Compound, Symmetry, observed, Theory, Bulk modulus [GPa]
cubic MgS, "I-43m, #217", MgS (Fm-3m): bulk modulus = 78.9 GPa, hybrid DFT (HSE06), 44
tetragonal Nb3WMo4, "P4/mmm, #123", -, PET-OMat-S (machine-learned potential), 227
Ca6NiAs2, P-62m, -, DFT (PBEsol), 42
tetragonal Ti5IrGa2, "I4/mmm, #139", -, MACE-MPA-0 (machine-learned potential), 130
MgZn5Se4Te2, P31m, -, PET-OMAD-S (machine-learned potential), 54
rhombohedral Ta8Co3NiAl12, "R-3m, #166", -, MACE-MPA-0 (machine-learned potential), 182
Cu3IrIn8, Pm-3m, -, DFT (r2SCAN), 79
monoclinic ZrNbSe3Te, "Pm, #6", -, r2SCAN+rVV10, 37
Rh4Co5, I4/mmm, -, MACE-MPA-0 (machine-learned potential), 215
orthorhombic Fe2Pd6Au, "Fmmm, #69", -, MACE-MPA-0 (machine-learned potential), 157
orthorhombic Pt2Co5Cu, "Cmmm, #65", -, MACE-MPA-0 (machine-learned potential), 204
monoclinic ZnGa2Po2Te2, "C2, #5", -, PET-MAD-S 1.6 (machine-learned potential), 33
WPt2Ni, I4/mmm, -, MACE-MPA-0 (machine-learned potential), 302
Sc6ZnSb2, P-62m, -, SevenNet-0 (machine-learned potential), 64
Rh7In3, C2/m, -, DFT (PBEsol), 208
hexagonal CaZnIn, "P-62m, #189", -, DFT (PBEsol), 47